Simulation summary

crystal, symmetry, case, method, remark, surface energy [J/m²]
Mg16Cd7Sb2Te23, P1, (010) surface, DFT-r2SCAN, -, 0.27
Al11 Au1 Ti4, "I4/mmm, No. 139", (211) slab, DFT-r2SCAN, -, 1.67
Ag1 Cu2 O4, "C2/m, No. 12", (100) slab, DFT-r2SCAN, -, 0.22
CuAlS2, Pna21, (010) surface, r2SCAN+rVV10, -, 0.75
Al7 Sb2 Te8, "P1, No. 1", (1-10) slab, r2SCAN+rVV10, may be polar, 0.56
C1 S3 Tl2, "C2/c, No. 15", (311) slab, r2SCAN+rVV10, -, 0.32
Ga20 O39 Sn5 Te1, "Cm, No. 8", (001) slab, DFT-r2SCAN, -, 1.16
CdSc2S4, Fd-3m, (100) surface, DFT-r2SCAN, -, 0.69
Mg3 Sn1 Te12 Zn8, "P1, No. 1", (010) slab, DFT-r2SCAN, -, 0.15
C12 Fr1 N12 O11 Rb11 Se1, "P1, No. 1", (010) slab, DFT-r2SCAN, -, 0.22
Al1 As2 S5 Tl1, "P1, No. 1", (010) slab, DFT-r2SCAN, -, 0.11
As9 Ca11 Cd10 La1 Se9, "Cm, No. 8", (010) slab, r2SCAN+rVV10, -, 0.84